First-principles data

| formula | symmetry | case | theory | mean distance to the nearest neighbour [Å] | distance between the film's outermost nuclei [Å] | shortest distance between two atoms [Å] |
|---|---|---|---|---|---|---|
| Ba2BiHgSb(100) surface | Cmc2_1, No. 36 | 4.9 Å slab | r²SCAN | 3.031 | 7.545 | 2.810 |